Simulation summary

compound	space group	theory	result
La2CuGa3 intermetallic	Pmm2, orthorhombic	r2SCAN	avg. Bader charge (La) 1.49 e; avg. Bader charge (Cu) -0.67 e; avg. Bader charge (Ga) -0.77 e
CaScSn6 intermetallic	P4/mmm, tetragonal	r2SCAN	avg. Bader charge (Ca) 1.34 e; avg. Bader charge (Sc) 1.44 e; avg. Bader charge (Sn) -0.46 e
La2AlSn2 intermetallic	Immm, orthorhombic	r2SCAN	avg. Bader charge (La) 1.33 e; avg. Bader charge (Al) 0.14 e; avg. Bader charge (Sn) -1.40 e
CH4BaN6O4	P-1	r2SCAN+rVV10	avg. Bader charge (Ba) 1.70 e; avg. Bader charge (C) 1.49 e; avg. Bader charge (O) -0.94 e; avg. Bader charge (N) -0.32 e; avg. Bader charge (H) 0.62 e
cubic Zn2Ti3O8	-	r2SCAN	avg. Bader charge (Zn) 1.38 e; avg. Bader charge (Ti) 2.34 e; avg. Bader charge (O) -1.22 e
Sr2MgCu4Sn3 intermetallic	P-4m2, tetragonal	r2SCAN	avg. Bader charge (Sr) 1.37 e; avg. Bader charge (Mg) 1.42 e; avg. Bader charge (Cu) -0.66 e; avg. Bader charge (Sn) -0.52 e
Sc3O2S2	C2/m	r2SCAN	avg. Bader charge (Sc) 1.89 e; avg. Bader charge (O) -1.40 e; avg. Bader charge (S) -1.42 e
NaPbCu2Cl6 (sodium lead copper chloride)	P1, triclinic	r2SCAN+U+rVV10	avg. Bader charge (Na) 0.89 e; avg. Bader charge (Pb) 1.36 e; avg. Bader charge (Cu) 0.85 e; avg. Bader charge (Cl) -0.66 e
Sc3CuSi2 (scandium copper silicide)	Pnma, orthorhombic	r2SCAN	avg. Bader charge (Sc) 1.51 e; avg. Bader charge (Cu) -1.08 e; avg. Bader charge (Si) -1.72 e
KGa2Cl7 (potassium gallium chloride)	Pna2_1, orthorhombic	r2SCAN+rVV10	avg. Bader charge (K) 0.89 e; avg. Bader charge (Ga) 1.65 e; avg. Bader charge (Cl) -0.60 e
YVPd6 intermetallic	P4/mmm, tetragonal	r2SCAN	avg. Bader charge (Y) 1.72 e; avg. Bader charge (V) 1.28 e; avg. Bader charge (Pd) -0.50 e
Ba2CuFe2F14 (barium copper iron fluoride)	P-1, triclinic	r2SCAN+U	avg. Bader charge (Ba) 1.78 e; avg. Bader charge (Cu) 1.65 e; avg. Bader charge (Fe) 2.17 e; avg. Bader charge (F) -0.68 e
TiNb2Te6 (titanium niobium telluride)	C2/m, monoclinic	r2SCAN+rVV10	avg. Bader charge (Ti) 1.47 e; avg. Bader charge (Nb) 1.22 e; avg. Bader charge (Te) -0.65 e
MgPdCu2 intermetallic	P4/mmm, tetragonal	r2SCAN	avg. Bader charge (Mg) 1.59 e; avg. Bader charge (Pd) -0.97 e; avg. Bader charge (Cu) -0.31 e
Y4RhAg3 intermetallic	P4/mmm, tetragonal	r2SCAN	avg. Bader charge (Y) 1.60 e; avg. Bader charge (Rh) -1.87 e; avg. Bader charge (Ag) -1.51 e
VPd2 intermetallic	Immm, orthorhombic	r2SCAN	avg. Bader charge (V) 1.15 e; avg. Bader charge (Pd) -0.57 e